With r2SCAN, we obtain for Mo at the Σ9 (114)[1-10] symmetric tilt grain boundary in bcc W (substituting for W 2.1 Å from the boundary plane, one solute atom per 0.85 nm²) (remark: this method missed its lab check) an impurity segregation energy with respect to the substitutional position in bulk W (negative = attractive) of -0.04 eV.